First-principles data

the aqueous cleavage of the Si-N bond of Si(NH2)2(OH)-NHSiH3 (a cluster model of silicon nitride) by HF2⁻, 2 further explicit waters, etchant at 1 mol/L, associative path
functional: DLPNO-CCSD(T)/CBS//B3LYP-D4 plus ωB97M-V/SMD solvation
remark: this method missed its lab check; probably overstates the barrier, as another protonated group would leave first; ωB97M-V's Si-N barriers are far below those from measured etch rates
maximum Gibbs energy rise from the reactants or any minimum to a later transition state at 25 °C: 72.3 kJ mol⁻¹
log10 of the Eyring rate constant per bond (s⁻¹) at 25 °C and 1 M etchant: 0.1

Al4Sb3As (space group P-43m), interstitial B, an ordered alloy
functional: r2SCAN+rVV10 with HSE06 band edges
remark: a lower state may be missing
most positive stable charge: 1 e
lowest stable net charge: -1 e